Calculated properties

According to r2SCAN+U, CuMnTaO6 [P42nm] has a Mn–O nearest-neighbor distance of 1.88 Å, a Ta–O nearest-neighbor distance of 1.95 Å and a Cu–O nearest-neighbor distance of 1.96 Å.
At the r2SCAN+rVV10 level, Cs2AuZnO [P21/m] shows a 5d-projected local density of states at the Fermi level per eV per gold atom of 0.022, a 3d-projected local density of states at the Fermi level per eV per zinc atom of 0.006 and a 2p-projected local density of states at the Fermi level per eV per oxygen atom of 0.052.